{"compound": "CaRhN", "space_group": "P42/mmc", "method": "r2SCAN+SOC", "DOS within ~0.4 eV of EF [states/eV per atom]": 0.394}
{"compound": "δ-AuSn", "space_group": "P63/mmc", "method": "WC", "DOS within ~0.4 eV of EF [states/eV per atom]": 0.338}
{"compound": "Mn2AuS4", "space_group": "Fd-3m", "system": "neutral Mn_Au defect, 28 atoms per supercell", "method": "r2SCAN meta-GGA", "DOS within ~0.4 eV of EF [states/eV per atom]": 0.392, "electron spin polarization in an energy window around EF [%]": 96.41, "total magnetic moment per cell [Bohr magnetons]": 34, "largest local magnetic moment (spin contribution) [Bohr magnetons]": 4.201}
{"compound": "C15 NbCo2", "space_group": "Fd-3m", "system": "Si substituting for Co, 1 in 16", "method": "r2SCAN meta-GGA", "DOS within ~0.4 eV of EF [states/eV per atom]": 1.331}
{"compound": "beta-W-type Nb3In", "system": "Hg_In defect, sublattice concentration 1/8", "method": "r2SCAN meta-GGA", "DOS within ~0.4 eV of EF [states/eV per atom]": 1.237}
{"compound": "CaPdPtGe2", "space_group": "I-4m2", "method": "WC", "DOS within ~0.4 eV of EF [states/eV per atom]": 0.503}
{"compound": "CoNi7", "space_group": "P-6m2", "method": "HSE06 hybrid DFT", "remark": "doubtful: the run may have ended in a false, metastable or unconverged electronic or spin state", "DOS within ~0.4 eV of EF [states/eV per atom]": 0.526, "electron spin polarization in an energy window around EF [%]": -64.16, "largest local magnetic moment (spin contribution) [Bohr magnetons]": 2.300}
{"compound": "Ga3BN2P2", "space_group": "P3m1", "method": "r2SCAN+D4", "DOS within ~0.4 eV of EF [states/eV per atom]": 0.046}